First-principles data

LiYH₄ (P2/c) by r2SCAN => calculated density 2.56 g/cm^3, E_compound − E_competing phases 103 meV/atom, atomization energy per atom 3.04 eV per atom
Zn4In2O7 (P63/mmc) by r2SCAN => optical dielectric constant calculated with r2SCAN 4.46
NbReO₆ (P1̄) by r2SCAN+rVV10 => magnetization M 0.00 μB per atom
CaLaAlGeTe2 (R-3m) by r2SCAN+rVV10 => calculated density 4.89 g/cm^3, atomization energy per atom 4.40 eV per atom
ordered Zr₀.₅Ti₀.₅N (P4/mmm) by r2SCAN => ΔEf -1.86 eV per atom
Sr8Ca8Y7Ru8O45(BO3) (P1) by r2SCAN => incompressibility 132 GPa
Mg₂ZnS₃ (Cc) by DD-r2SCANH with spin-orbit coupling => calculated band gap 5.03 eV
CaYbS₂ (R3̄m) by r2SCAN => calculated band gap 0.00 eV
BiZnO₂Cl (P4mm) by HSE06 => calculated minimum direct band gap 4.16 eV
Co8Ir15Zn9 (P-6m2) by r2SCAN (remark: the magnetic order is undecided) => magnetization M 0.64 μB per atom
GaOF (P4₁2₁2), without spin polarization by r2SCAN+rVV10 => V/N 10.8 Å³ per atom
Co₇RhAs₁₆O₄₈ (C2/m) by r2SCAN+U => V/N 10.0 Å³ per atom
Ag4Ir6O19 (Imm2) by r2SCAN => ΔEf -0.57 eV per atom
Cu₃Ta₄O₁₂(310) (Im3̄) by r2SCAN => surface energy per unit area 1.27 J/m^2
CsAuIn₄ (P4/nmm) by r2SCAN+rVV10 => V/N 30.1 Å³ per atom
RbAc6P5Te2 (R-3m) by HSE06 => ΔEf -1.68 eV per atom
LaCo₂B₂(001) (I4/mmm) by r2SCAN (remark: on (001), nearest to B and La) => r2SCAN dissociative adsorption energy of CH₄ (adjacent fragments) -0.54 eV
BaV(PO4)2 (C2/m) by r2SCAN+U, with HSE06's ε∞ => highest Γ-point phonon frequency including LO–TO splitting 1176 cm-1
Mg₂CdAs₂ (Ibca), neutral point defect Vac_Mg by r2SCAN => change in total cell magnetization due to one vacancy 0.23 Bohr magnetons
La₂Bi₄O₉ (P1) by HSE06 => calculated minimum direct band gap 3.32 eV
Hf₂AuB₃(0001) (P3̄m1) by the study of adsorption in HSE06+D4 (starting from r2SCAN's structures) => HSE06-D4 Ead of H 0.05 eV, E_ads of CO (HSE06+D4) -0.61 eV, E_ads(H) − E_ads(CO) (HSE06+D4) 0.65 eV
GeAs₂O₇ (P2₁/c) by r2SCAN => calculated density 3.69 g/cm^3, E_compound − E_competing phases 54 meV/atom, atomization energy per atom 4.26 eV per atom
Ti₂₂Ta₂O₄₉ (Pmm2), element: O by r2SCAN, initial state alone => mean initial-state O 1s core-level binding energy 527.82 eV, site-to-site spread (max − min) of O 1s binding energies in the initial-state approximation 0.85 eV
Ti₆Nb₂C₇ (P4₃32) by r2SCAN => incompressibility 235 GPa
Sc2OSe2 (C2/m) by HSE06 => calculated minimum direct band gap 2.48 eV, bandgap calculated with spin–orbit coupling (SOC) 1.89 eV
UO₂(ClO₄)₂ (P1̄) by r2SCAN+rVV10 => calculated band gap 2.51 eV
ordered Li₃Ba₀.₅Ca₁.₅PN₄ (P2₁/c) by an estimate of Ce³⁺'s light (r2SCAN+U ΔSCF and a learned potential's force constants) => predicted Stokes shift ΔS of the Ce³⁺ activator 0.33 eV, predicted full width at half maximum of each of the two Ce³⁺ emission sub-bands at 300 K 253 meV
Hg(111) (Fm3̄m) by r2SCAN+rVV10 => E_vac − EF 4.61 eV [experiment: Hg (solid, R-3m): work function 4.43 eV (polycrystal, 173 K)]
Ta₂VN₅ (Cmcm), neutral point defect Va_N by r2SCAN => change in total cell magnetization due to one vacancy 3 Bohr magnetons
PbScAlS4 (P21) by r2SCAN => incompressibility 25 GPa
Mg9In14GeS32 (R3m), (01-12) surface by r2SCAN (remark: may be polar) => surface energy per unit area 0.60 J/m^2
Ir2FeAl (Fm-3m), (111) surface by r2SCAN => E_vac − EF 4.66 eV